DFT results

* prereaction complex for gas-phase formation of Ti(CH3)(NH2)2Cl and HCl from Ti(CH3)(NH2)Cl2 and NH3 by protonolysis, singlet: r2SCAN-D4//ωB97X-D3(BJ) (remark: not checked against measurements) H(298 K) − ΣH(free reactants, 298 K) -56.3 kJ/mol
* a single W adatom at a close-packed step of V(110): RPBE (remark: the adatom is metastable, as it's lower once it enters or rearranges the surface) relative energy of the lower-edge step site (terrace = 0) -0.991 eV